DFT results

formula  symmetry  functional  remark  enthalpy of mixing ΔH_mix from the Imm2 end members BaAgAlGa2 and BaAgAlSn2 [meV/atom]
SnGaAlAgBa  C2, No. 5  BEEF-vdW  doubtful: it includes the strain energy of another functional's geometry  -12.98